Computed values

PBEsol run on GST-124 in R-3m, rhombohedral, -1% strain applied along the [1-100] axis finished: strain-induced change in total energy = 0.322 meV/atom, uniaxial normal stress (compression negative) = -0.378 GPa
PBE run on La2ScInO6 in P21/c, +1.12% shear strain between [010] and [001] finished: strain-induced change in total energy = 0.350 meV/atom, shearing stress = 0.717 GPa
PET-OMAD-S (machine-learned potential) run on chalcopyrite NaPN2, (001) in-plane biaxial strain of -2.4%, no out-of-plane cell relaxation finished: strain-induced change in total energy = 13.86 meV/atom, average in-plane normal stress (+ tensile, − compressive) = -8.917 GPa
GFN1-xTB (tight binding) run on Pb5SSe4 in Immm, orthorhombic, +3.6% strain applied along the [001] axis finished: strain-induced change in total energy = 6.503 meV/atom, uniaxial normal stress (compression negative) = 2.387 GPa